First-principles data

r2SCAN+rVV10 run on Ti5Si(100) [Cmmm], d_slab = 3.9 Å finished: density of states within about 0.2 eV of the Fermi energy = 1.386 states/eV per atom
DFT-LDA run on AgCu5Zn4(101) [P4/mmm], d_slab = 5.7 Å (remark: doubtful: the k-mesh, or the interpolation on it, may be too coarse) finished: density of states within about 0.2 eV of the Fermi energy = 0.348 states/eV per atom